{"formula": "monoclinic HfO2", "case": "point defect Ir_i, spin magnetic moments of 2 and 1 μB in charge states +5 and +4, respectively", "xc": "DD-r²SCAN", "remark": "an unsure charge correction; the host also self-traps holes; such values missed their lab check", "vertical photoionisation energy for hole release from charge state +5 [eV]": 1.37}
{"formula": "oxygen vacancy near the a-SiO2/a-InGaZnO4 interface (model 2)", "case": "3.4 Å from interface 2 in a-InGaZnO4, coordinated by 1 Ga, 1 In and 1 Zn", "xc": "HSE", "remark": "one site in one model; a metastable level; the glass itself may hold the carrier; includes a wider rearrangement of the stack; a lower structure may be missing; this method missed its lab check; includes rebonding", "vertical charge transition level above the VBM of amorphous InGaZnO4 (charge +1 → +2) [eV]": 1.14, "structural relaxation energy after vertical charging, q = +1 to q = +2 [eV]": 1.32, "mass-weighted distortion ΔQ (+2/+1) [amu^½ Å]": 6.6}
{"formula": "single C-for-Ta substitution 0.9 Å deep in the N-terminated ε-TaN(10-11) slab", "case": "C moves off-site on relaxation", "xc": "BEEF-vdW on rescaled rev-vdW-DF2 geometries", "remark": "the same calculation in rev-vdW-DF2 missed its lab check on pure metals; a host atom moved far off its site", "ΔE_sub for C replacing Ta, with μ(C) = E(CH4, gas) − 2 E(H2, gas) and μ(Ta) = E(solid Ta) per atom [eV]": 3.93, "solute segregation energy (zero at the corresponding site 3.3 Å deep, negative where this site is more stable) [eV]": -2.48}
{"formula": "HfO2(100) thin-film capacitor (tetragonal P42/nmc phase, W(110) electrodes, short-circuited)", "case": "8 cation planes thick, clamped to the polar phase's lattice, pseudocubic indices, fourfold axis in the plane along the polar phase's long axis, bcc W strained to fit the film, abrupt single-domain model", "xc": "PBEsol with a finer k-mesh on r²SCAN+rVV10 geometries", "remark": "the same calculation in HSE06 missed its lab check", "ΦBn averaged over both interfaces [eV]": 1.15, "(Φp,top + Φp,bottom)/2 [eV]": 3.37}
{"formula": "extra In atom in amorphous hydrogenated SiC (SiC:H) containing 42% H", "case": "in the 0 charge state, mean over the most stable site of each cell", "xc": "r²SCAN", "remark": "this method missed its lab check; the glass is a bond-switching model", "shortest In–X distance (X = any atom) [Å]": 2.28}
{"formula": "breakdown of HCOOH already adsorbed on molybdenum (110) into HCO* and OH*", "xc": "optB88-vdW//rev-vdW-DF2", "remark": "not checked against measurements", "ΔrE for separately adsorbed species [eV]": -1.49}
{"formula": "gas-phase dissociative electron attachment e⁻ + EtC≡CEt → CH3CH2CC⁻ + C2H5", "case": "parent molecule: 3-hexyne", "xc": "CCSD(T)//ωB97X-D3(BJ)", "remark": "not checked against measurements", "thermodynamic threshold (T = 0 K) [eV]": 2.47}
{"formula": "near-interfacial V_O in an amorphous HfO2/SiO2 bilayer, both layers amorphous", "case": "5.5 Å into the amorphous HfO2 from interface 1, total charge +2, reaction: H in the O vacancy + H on a nearby anion → the vacancy + H2", "xc": "r²SCAN + harmonic transition-state theory", "remark": "one path at one site in one model; only H's modes are counted; no tunnelling; not checked against measurements", "kH/kD for the forward reaction at 125 °C": 2.6, "kH/kD for the forward reaction at 400 °C": 1.9}
{"formula": "gallium zinc oxide (amorphous, 1 Ga per 5 Zn)", "case": "Zn atom (neighbours O at 1.99, 2.01, 2.02 and 2.02 Å; H at 1.83 Å; nearest metal Ga at 2.94 Å; 1.83 Å from the defect) at interstitial H (charge 0; as H on metal; nearest metals Zn at 1.7 Å, Zn at 1.8 Å, Zn at 3.0 Å, Zn at 3.1 Å and Zn at 3.3 Å)", "xc": "HSE06 on r²SCAN geometries", "remark": "a learned potential made the glass; this form is never the stable one in HSE06", "s-projected atomic spin population (PAW sphere) [electrons]": -0.011, "p spin population ρp inside the atom's PAW sphere [electrons]": -0.004, "d component of the site-projected spin magnetisation (PAW sphere) [electrons]": 0.055}
{"formula": "bare W(110)", "case": "surface W atom (bonded to 10 W, and to 2 C and Mo of the adsorbate; 0.1 Å above the adsorbate-free surface's top heavy atom) beside reacted Mo(CO)6 (split into C5MoO5 (on W) and CO (on W)), coverage 0.88 per nm²", "xc": "RPBE ΔSCF on r²SCAN+rVV10 geometries", "remark": "its lab check passed, but had no case like this; other products may be lower", "W 4f7/2 binding energy (referenced to the Fermi level, calibrated to one measured line) [eV]": 31.20, "W 4f7/2 core-level shift with respect to the substrate line [eV]": -0.19}
{"formula": "hexagonal TiB2", "sg": "P6/mmm", "case": "slip by 1/3[11-2-3] on the (01-11) plane, d = 1.35 Å between the atomic planes on either side of the cut", "xc": "RPBE on r²SCAN geometries", "remark": "not checked against measurements", "unstable stacking-fault energy, relaxed only along the normal [mJ/m²]": 4183}
{"formula": "wurtzite ZnO", "sg": "P63mc", "case": "Li on Zn's site, in its lowest form at each charge", "xc": "HSE", "remark": "not checked against measurements", "formation energy change ΔE_form at the VBM for defect charge -1 and a -1.5% hydrostatic change in cell volume [meV]": -52, "formation energy change ΔE_form at the VBM for defect charge -1 and a +1.5% hydrostatic change in cell volume [meV]": 42, "change in defect formation energy at -2% biaxial strain in the (001) plane for charge state -1, with the Fermi level at the VBM [meV]": -98, "change in defect formation energy at +2% biaxial strain in the (001) plane for charge state -1, with the Fermi level at the VBM [meV]": 65, "formation enthalpy change of the defect in charge state -1 with uniaxial loading along [100] to -1% strain, preferred orientation, Fermi energy at the valence-band edge [meV]": -29, "formation enthalpy change of the defect in charge state -1 with uniaxial loading along [100] to +1% strain, preferred orientation, Fermi energy at the valence-band edge [meV]": -5}